First-principles data

compound	symmetry	system	method	remark	formation energy per atom [eV per atom]	measured
Sn2Nb3Ta3	Pmm2	-	PBE	doubtful: it includes the strain energy of another functional's geometry	-0.09	-
wurtzite InSb	P63mc	wurtzite starting geometry	PBE+D4	-	-0.03	InSb (zincblende, F-43m): formation enthalpy = -30.5 kJ/mol, or -0.158 eV/atom (300 K)
Ag8LuNaSb4	C2/m	-	PET-OMAD-S (machine-learned potential)	-	-0.16	-
CuInHfTiO6	R3	-	PBE	-	-2.32	-
ZrPbSe3	R3m	-	PET-OMAD-S (machine-learned potential)	doubtful: it includes the strain energy of another functional's geometry	-0.92	-
Hg6PbS7	R3m	-	PBE	-	-0.15	-
Au2AgN	P4/mmm	-	PBE	doubtful: it includes the strain energy of another functional's geometry	0.81	-
SnPbBa2O6	Fm-3m	-	SevenNet-l3i5+D3(BJ) (machine-learned potential)	-	-2.04	-
IrPtRu2Si4	Pm	-	MACE-MPA-0 (machine-learned potential)	-	-0.68	-
HfN	P63/mmc	-	LDA	doubtful: it includes the strain energy of another functional's geometry	-2.19	HfN (Fm-3m): formation enthalpy = -373.6 kJ/mol, or -1.936 eV/atom (298.15 K)
Ga5PAs4	R3m	-	r2SCAN+D3(BJ)	doubtful: it includes the strain energy of another functional's geometry	-0.45	-
TaNbN2	Imm2	-	SCAN	-	-1.27	-
dolomite-type CdMgC2O6	R-3	-	PBEsol	-	-1.77	-
Hf2W2CN3	P-6m2	-	PBEsol	-	-0.86	-
Mn3Fe13	P4/mmm	-	PET-OMat-S (machine-learned potential)	-	0.04	-
Ni3Fe6PrDy2	R-3m	-	PBE	-	-0.11	-
PbSnF4	C2221	started as C2221 (form 1)	r²SCAN	doubtful: it includes the strain energy of another functional's geometry	-2.44	-
Cd4MgSe2Te3	I-4m2	-	RPBE	-	-0.65	-
AlNiNa2F7 weberite	-	-	PBEsol	-	-2.78	-
Ge2OF5	C2/m	-	PBE	doubtful: it includes the strain energy of another functional's geometry	-2.12	-
GaAgSeTe	P4/mmm	-	MACE-MPA-0 (machine-learned potential)	-	-0.18	-
Al2Ga2SbPAs2	Aem2	-	PET-OMat-S (machine-learned potential)	-	-0.34	-
Ga2B3N4P	Imm2	-	PBEsol	-	-0.52	-
PbCdTi2	Pmmm	-	PBEsol	-	0.00	-
Ir2TiHfSi4	Pm	-	PET-MAD-S 1.6 (machine-learned potential)	-	-0.52	-
WHfO4	P4/mmm	-	PBEsol	-	-2.54	-
TiTaSe4	P-6m2	-	r2SCAN+D3(BJ)	-	-1.05	-
Hf3CN2	P2/m	-	PBEsol	-	-1.71	-
Al6Au4Rb	P-6m2	-	PBEsol	-	-0.38	-
NbHf3O8	Amm2	-	PBEsol	-	-3.33	-
β-Ge3N4	P63/m	-	PBEsol	-	-0.24	Ge3N4 (phase not stated): formation enthalpy = -65.27 kJ/mol (298 K)
Al10W3NbTi2	P4mm	-	PBEsol	doubtful: it includes the strain energy of another functional's geometry	-0.22	-